First-principles data

Within rVV10, a Zr-for-Hf substitution (Zr_Hf) in HfSe₃ (hafnium triselenide) (P2₁/m, no. 11) (1 in 8) is found to have a lattice constant a of 5.478 Å, a lattice constant b of 3.778 Å, a lattice constant c of 9.533 Å, a mean distance from the doped site to its 8 nearest neighbours of 2.816 Å and a change in volume per atom of 0.298 %.

In₂Al₂PSb₃ (Cmm2, no. 35) was studied in rSCAN, where its hole mass (harmonic mean over directions) equals 0.145 m_e.

Within SevenNet-0 (machine-learned potential), Co₆LiZnGa₄ (I4/mmm, no. 139) is found to have a volume of 11.8 Å³/atom.

RuRh₃ (I4/mmm, no. 139) was studied in MS0, where its density of states within about 0.4 eV of the Fermi level equals 1.110 states/eV per atom.

Within DFT-PBEsol, Cd₄SnSe₂Te₃ (C2, no. 5) is found to have a theoretical band gap of 0.00 eV.

Within DFT-HSE06, RhPtNiGa (110) (F4̄3m, no. 216) (8.4 Å film) (remark: doubtful: it includes the strain energy of another functional's geometry) is found to have a surface energy of 1.09 J/m2.

Within LC-ωPBE, neutral antisite S on the Se sublattice (S_Se) (site 1 of 7) in In₄Ga₄SSe₇ (P1, no. 1) (32-atom cell) is found to have a theoretical widest gap near the Fermi level of 5.871 eV and a theoretical gap between filled and empty levels of 5.871 eV.

A neutral Cd interstitial in RaCd2P2 (I4/mmm) (25-atom cell, from the pure elements) was studied in DFT-r2SCAN, where its formation energy equals 4.03 eV.

Within HISS, neutral antisite As on the P sublattice (As_P) (site 4 of 5) in In₆GaP₅As₂ (Cm, no. 8) (42-atom cell) is found to have a theoretical widest gap near the Fermi level of 1.000 eV and a theoretical gap between filled and empty levels of 1.000 eV.

The (100) surface of LaYO2Te (I4mm) (4.0 Å film) was studied in r2SCAN+rVV10, where its electron affinity equals 1.68 eV.

Within DFT-HSE06, Na₂AgCl₃ (I4/mmm, no. 139) is found to have a theoretical band gap of 3.49 eV.

Within PET-MAD-S 1.6 (machine-learned potential), Nb₂Pt₃ (Immm, no. 71) is found to have a shear modulus (Hill average) of 97.25 GPa, a Young's modulus (Hill average) of 252.5 GPa, a Poisson's ratio (Hill average) of 0.298, a longitudinal speed of sound in a polycrystal of 4.609 km/s, a transverse speed of sound in a polycrystal of 2.472 km/s and an elastic Debye temperature of 325.6 K.

Within DFT-PBEsol, a neutral Nb vacancy defect (v_Nb) (site 1 of 2) in ZrNb₂N₃ (R32, no. 155) (48-atom cell) is found to have a density of states within about 0.4 eV of the Fermi level of 0.357 states/eV per atom.

Within r2SCAN+D3(BJ)-ATM, neutral antisite Sn on the Ge sublattice (Sn_Ge) in La₂SnGe₂ (P4/mbm, no. 127) (30-atom cell) is found to have a density of states within about 0.4 eV of the Fermi level of 0.429 states/eV per atom.

Within DFT (LDA), an ultrathin sheet of AuI (gold monoiodide) (C2/m, no. 12) (2 layers) (remark: doubtful) is found to have a mean electron effective mass of 1.50 m_e.

Neutral antisite Hf on the Ni sublattice (Hf_Ni) in HfPtNi₄ (F4̄3m, no. 216) (24-atom cell, from the pure elements) was studied in DFT-HSE06 (remark: doubtful: it includes the strain energy of another functional's geometry), where its formation energy equals -0.17 eV.